DFT results

Compound; Space group; Functional; Bulk modulus K [GPa]
cubic TiSiO4; F-43m, cubic; SevenNet-l3i5 (machine-learned potential); 105